Computed values

DFT-r2SCAN run on Ni2CoGa [P4/mmm] finished: largest atomic moment = 1.78 μB, magnetisation = 0.56 T, size of the spin polarisation at Fermi level = 64 %, lead of parallel spins over the best other order = 87.2 meV per magnetic atom
DFT-r2SCAN run on monoclinic Ag1 Cs3 Fe1 O4 [C2/c] finished: largest atomic moment = 3.61 μB, magnetisation = 0.00 T, lead of parallel spins over the best other order = -3 meV per magnetic atom
r²SCAN+U run on monoclinic Fe1 Mg1 O6 Y2 [P2_1/c] finished: largest atomic moment = 3.33 μB, magnetisation = 0.00 T, lead of parallel spins over the best other order = -5 meV per magnetic atom
DFT-HSE06 run on orthorhombic Cl2 Mn1 [Pnnm] finished: largest atomic moment = 4.49 μB, magnetisation = 0.00 T, lead of parallel spins over the best other order = -33 meV per magnetic atom